{"formula": "bare (100)-oriented germanium surface with asymmetric dimers in a primitive (2×2) pattern", "case": "surface Ge atom (bonded to 2 Ge, and to O of the adsorbate; 0.8 Å below the adsorbate-free surface's top heavy atom) beside reacted N2O (split into N2 (with no bond to the surface) and O (on Ge)), at a coverage of 0.78/nm²", "xc": "r2SCAN on r2SCAN+rVV10 geometries", "remark": "other products may be lower; less sure, as electrons probably drifted into a level that the hole pulls down", "Ge Bader charge (core-hole state, incl. hole charge) [e]": 0.56}
{"formula": "SiC", "sg": "P6₃mc", "case": "Ge_Si at a single Shockley stacking fault (1SSF) of type (3,1) on (0001), 4H stacking, Zhdanov indices ordered towards the Si face, total charge 0 e", "xc": "r2SCAN (VASP)", "Bader charge on Ge at the site closest to the fault plane [e]": 1.5, "minimum Ge–C separation for the site nearest the fault plane [Å]": 1.953, "distance of the Ge atom from its nominal position when occupying the site nearest the fault plane [Å]": 0.00, "germanium Bader net charge away from the fault (bulk-like site) [e]": 1.5, "distance from Ge to its nearest C neighbor in the bulk-like region far from the fault [Å]": 1.955, "Ge off-site displacement (far from the fault plane) [Å]": 0.00}
{"formula": "gaseous tetraethylgermane (GeEt4)", "case": "Ge atom (bonded to 4 C), isolated gas-phase molecule", "xc": "r2SCAN on r2SCAN+rVV10 geometries", "ground-state QTAIM charge of Ge [e]": 1.48, "Ge Bader charge (core-hole state, incl. hole charge) [e]": 1.37}
{"formula": "bare Si(100), with buckled dimers (p(2×2))", "case": "Ge atom (in Cl2Ge; bonded to 2 Cl, and to Si of the surface) of reacted GeCl4 (split into Cl2Ge (on Si) and 2 × Cl (on Si)), coverage 0.85 per nm²", "xc": "r2SCAN on r2SCAN+rVV10 geometries", "remark": "other products may be lower; less sure, as electrons probably drifted into a level that the hole pulls down", "Ge Bader charge (core-hole state, incl. hole charge) [e]": 0.52, "Bader electron gain ΔN of the adsorbate in response to core ionization (overestimates the transferred charge)": 0.85}
{"formula": "rutile GeO2", "sg": "P42/mnm", "case": "vacancy of O next to a vacancy of O, charge 0", "xc": "DFT-r2SCAN", "remark": "the vacancy's electrons may be shared out unevenly", "net atomic charge from Bader analysis for one Ge atom 1.3 Å from the center of the defect [e]": 1.49, "net atomic charge from Bader analysis for one Ge atom 1.4 Å from the center of the defect [e]": 1.55, "mean QTAIM charge q(O) of 2 atoms 2.3 Å from the centre of the defect [e]": -1.27, "mean QTAIM charge q(O) of 2 atoms 2.4 Å from the centre of the defect [e]": -1.29, "net atomic charge from Bader analysis for one Ge atom 3.1 Å from the center of the defect [e]": 2.17, "net atomic charge from Bader analysis for one O atom 3.1 Å from the center of the defect [e]": -1.28}
{"formula": "RuAl", "sg": "Pm-3m", "case": "Ge on Al's site at the antiphase boundary on (110), with a shift of 1/2[1-11], after sliding sideways from the ideal structure", "xc": "DFT-r2SCAN", "Bader charge on Ge at the site closest to the fault plane [e]": 0.14, "distance between germanium and its closest atom, for Ge on the site nearest the fault plane [Å]": 2.5, "nearest-neighbor distance of Ge far from the fault [Å]": 2.554, "V_rel (far from the fault) [Å3]": 0.1}
{"formula": "GaN", "sg": "P6₃mc", "case": "germanium at a substitutional nitrogen site at the extrinsic stacking fault on the (0001) plane, charge state -1", "xc": "DFT-r2SCAN", "Bader charge on Ge at the site closest to the fault plane [e]": -0.77, "distance between germanium and its closest atom, for Ge on the site nearest the fault plane [Å]": 2.208, "germanium Bader net charge away from the fault (bulk-like site) [e]": -0.81, "nearest-neighbor distance of Ge far from the fault [Å]": 2.21}
{"formula": "Si-terminated bare CoSi₂(111) surface (outermost trilayer Si-Co-Si)", "case": "Ge atom (in GeH2; bonded to 2 H, and to Co and Si of the surface) of reacted GeH4 (split into GeH2 (on Co and Si) and 2 × H (on Si)), at a coverage of 0.91/nm²", "xc": "r2SCAN on r2SCAN+rVV10 geometries", "remark": "other products may be lower", "ground-state QTAIM charge of Ge [e]": 0.86, "Ge Bader charge (core-hole state, incl. hole charge) [e]": 0.61, "Bader electron gain ΔN of the adsorbate in response to core ionization (overestimates the transferred charge)": 1.03}
{"formula": "AlN", "sg": "P6₃mc", "case": "Ge_Al at the inversion domain boundary with the IDB* structure on the (101̄0) plane, charge state +1", "xc": "DFT-r2SCAN", "Bader charge on Ge at the site closest to the fault plane [e]": 2.08, "distance between germanium and its closest atom, for Ge on the site nearest the fault plane [Å]": 1.859, "germanium Bader net charge away from the fault (bulk-like site) [e]": 2.08, "nearest-neighbor distance of Ge far from the fault [Å]": 1.871}
{"formula": "alpha-quartz SiO2", "sg": "P3221", "case": "Ge on Si's site next to a vacancy of O, charge 0, atom: Ge with 3 O at 1.77 to 1.78 Å and 1 Si at 2.45 Å, part of the defect", "xc": "DFT-r2SCAN", "Ge Bader charge q (ground state) [e]": 1.67}
{"formula": "clean Si₀.₅Ge₀.₅(100)-p(2×2) with buckled dimers", "case": "surface Ge atom (bonded to H and 3 Si; 0.4 Å below the adsorbate-free surface's top heavy atom) beside reacted H2S (split into SH (on Si) and H (on Ge)), at a coverage of 0.82/nm²", "xc": "r2SCAN on r2SCAN+rVV10 geometries", "remark": "one random arrangement of the alloy; other products may be lower", "ground-state QTAIM charge of Ge [e]": 0.08, "Ge Bader charge (core-hole state, incl. hole charge) [e]": -0.52}
{"formula": "TaC", "sg": "Fm3̄m", "case": "Ge-on-Ta substitution (Ge_Ta)", "xc": "DFT-r2SCAN", "Bader charge on Ge [e]": 1.38, "Ge site moment, m(Ge) [μ_B]": 0.0, "defect relaxation volume [Å3]": 0.5, "nearest Ge–C separation [Å]": 2.19}
{"formula": "AlNi", "sg": "Pm3̄m", "case": "Ge substituting for Al at the (110) antiphase boundary, R = 1/2[11̄1], after in-plane sliding away from the ideal structure", "xc": "DFT-r2SCAN", "Bader charge on Ge at the site closest to the fault plane [e]": -0.26, "distance between germanium and its closest atom, for Ge on the site nearest the fault plane [Å]": 2.431, "germanium Bader net charge away from the fault (bulk-like site) [e]": -0.14, "nearest-neighbor distance of Ge far from the fault [Å]": 2.455, "V_rel (far from the fault) [Å3]": 0.6}
{"formula": "Cu", "sg": "Fm3̄m", "case": "Ge replacing Cu at the peak of the γ-surface path for a 1/6[112̄] displacement on (111)", "xc": "DFT-r2SCAN", "Bader charge on Ge at the site closest to the fault plane [e]": -0.04, "distance between germanium and its closest atom, for Ge on the site nearest the fault plane [Å]": 2.492, "germanium Bader net charge away from the fault (bulk-like site) [e]": -0.04, "nearest-neighbor distance of Ge far from the fault [Å]": 2.548, "V_rel (far from the fault) [Å3]": 3.6}
{"formula": "Ge atom inserted into amorphous SiO₂", "case": "for q = +2, averaged over cells with only the lowest-energy site of each counted", "xc": "DFT-r2SCAN", "remark": "a learned potential made the glass", "Bader charge of Ge [e]": 1.43, "total magnetic moment [μ_B]": 0}
{"formula": "gaseous germanium tetraiodide (GeI4)", "case": "Ge atom (bonded to 4 I), isolated molecule", "xc": "r2SCAN on r2SCAN+rVV10 geometries", "ground-state QTAIM charge of Ge [e]": 0.94, "Ge Bader charge (core-hole state, incl. hole charge) [e]": 0.62}
{"formula": "Ru", "sg": "P6₃/mmc", "case": "substitutional Ge solute on the Ru site at a coherent (101̄2) twin boundary", "xc": "DFT-r2SCAN", "Bader charge of Ge on the tighter site in the fault plane [e]": 0.21, "d_NN(Ge), tighter site in the fault plane [Å]": 2.53, "germanium Bader net charge away from the fault (bulk-like site) [e]": 0.18, "nearest-neighbor distance of Ge far from the fault [Å]": 2.66, "V_rel (far from the fault) [Å3]": 0.9}
{"formula": "α-Al₂O₃", "sg": "R3̄c", "case": "Ge-on-Al substitution paired with H in an interstitial position (Ge_Al–Hᵢ), charge -2, atom: Ge with 1 H at 1.54 Å and 6 O at 2.04 to 2.56 Å, part of the defect", "xc": "DFT-r2SCAN", "Ge Bader charge q (ground state) [e]": 1.21}
{"formula": "an extra Ge atom in amorphous Ta2N", "case": "relaxed from the largest voids, mean over sites", "xc": "DFT-r2SCAN", "remark": "a learned potential made the glass", "Bader charge of Ge at its equilibrium site [e]": -1.06, "V_Bader(Ge) at the energy minimum [Å3]": 18.8, "magnetic moment of Ge at its equilibrium site [μ_B]": 0.0, "nearest-neighbor distance of Ge in the relaxed structure [Å]": 2.55}